At the r2SCAN+rVV10 level, a 6-atom Ir nucleus on F-covered α-Al2O3(0001) with an areal density of 15.3 bridging F atoms per nm² (most stable isomer lying flat on the surface) (remark: the program warned about an electronic state; the flat form isn't level) shows a shortest Ir-Ir distance within the cluster of 2.30 Å, a shortest distance to a surface F atom of 3.23 Å, a net Bader charge on the cluster of 0.10 e, a net Hirshfeld spin moment on the cluster of 2.2 μB and an adhesion energy against the free cluster frozen in this shape (positive if bound) of 0.73 eV.